{"formula": "Fe₅Hf", "sg": "F4̄3m", "xc": "r²SCAN", "unit cell dimension a [Å]": 6.838, "mass per unit volume [g/cm^3]": 9.509, "average nearest-neighbor distance [Å]": 2.551, "shortest Hf–X distance (X in the first shell) [Å]": 2.836, "longest Hf–X distance (X = first-shell neighbor) [Å]": 2.961}
{"formula": "SrO3", "sg": "Aea2", "case": "at 10 GPa", "xc": "r²SCAN", "unit cell dimension a [Å]": 5.408, "cell length b [Å]": 6.574, "c lattice constant [Å]": 5.673, "mass per unit volume [g/cm^3]": 4.466, "average nearest-neighbor distance [Å]": 1.688, "shortest Sr–X distance (X in the first shell) [Å]": 2.434}
{"formula": "Au₅Pt", "sg": "C2/m", "case": "pressure: 12 GPa", "xc": "r²SCAN", "unit cell dimension a [Å]": 9.398, "cell length b [Å]": 2.859, "c lattice constant [Å]": 7.942, "mass per unit volume [g/cm^3]": 20.27, "average nearest-neighbor distance [Å]": 2.808, "shortest Pt–X distance (X in the first shell) [Å]": 2.799}
{"formula": "Si₂CGe", "sg": "P6₃mc", "case": "(0001) plane strained biaxially by -0.75%", "xc": "r²SCAN", "unit cell dimension a [Å]": 3.433, "c lattice constant [Å]": 11.79, "mass per unit volume [g/cm^3]": 3.885, "average nearest-neighbor distance [Å]": 2.035, "shortest Si–X distance (X in the first shell) [Å]": 1.915, "longest Si–X distance (X = first-shell neighbor) [Å]": 2.054}
{"formula": "ordered Hg₀.₆Zn₀.₄Se", "sg": "R3m", "xc": "r²SCAN", "unit cell dimension a [Å]": 4.208, "c lattice constant [Å]": 52.25, "mass per unit volume [g/cm^3]": 7.009, "average nearest-neighbor distance [Å]": 2.552}
{"formula": "Al₂InP₃", "sg": "Imm2", "case": "(001) plane strained biaxially by -1.2%", "xc": "GGA-PBEsol", "unit cell dimension a [Å]": 3.908, "cell length b [Å]": 11.72, "c lattice constant [Å]": 5.668, "mass per unit volume [g/cm^3]": 3.348, "average nearest-neighbor distance [Å]": 2.379, "shortest In–X distance (X in the first shell) [Å]": 2.512}
{"formula": "SrCaSSe", "sg": "R3m", "xc": "r²SCAN", "unit cell dimension a [Å]": 4.237, "c lattice constant [Å]": 20.79, "mass per unit volume [g/cm^3]": 3.680, "average nearest-neighbor distance [Å]": 2.956}
{"formula": "GaPtSi", "sg": "P4/nmm", "xc": "r²SCAN", "unit cell dimension a [Å]": 4.100, "c lattice constant [Å]": 5.931, "mass per unit volume [g/cm^3]": 9.755, "average nearest-neighbor distance [Å]": 2.503}
{"formula": "ZrMg₂N₂", "sg": "P3̄m1", "case": "-1% uniaxial deformation along [0001]", "xc": "r²SCAN", "unit cell dimension a [Å]": 3.199, "c lattice constant [Å]": 7.653, "mass per unit volume [g/cm^3]": 4.109, "average nearest-neighbor distance [Å]": 2.235, "shortest Mg–X distance (X in the first shell) [Å]": 2.235, "longest Mg–X distance (X = first-shell neighbor) [Å]": 2.235}
{"formula": "Mo₅V₃", "sg": "P4/mmm", "case": "pressure: 8 GPa", "xc": "r²SCAN", "unit cell dimension a [Å]": 3.052, "c lattice constant [Å]": 12.20, "mass per unit volume [g/cm^3]": 9.247, "average nearest-neighbor distance [Å]": 2.635, "shortest Mo–X distance (X in the first shell) [Å]": 2.628, "longest Mo–X distance (X = first-shell neighbor) [Å]": 2.660}
{"formula": "Ti2ZnN", "sg": "R-3m", "xc": "r²SCAN", "unit cell dimension a [Å]": 2.995, "c lattice constant [Å]": 19.95, "mass per unit volume [g/cm^3]": 5.627, "average nearest-neighbor distance [Å]": 2.250}
{"formula": "ordered InP₀.₈Sb₀.₂", "sg": "Imm2", "xc": "r²SCAN", "unit cell dimension a [Å]": 4.266, "cell length b [Å]": 21.35, "c lattice constant [Å]": 6.022, "mass per unit volume [g/cm^3]": 4.964, "average nearest-neighbor distance [Å]": 2.582}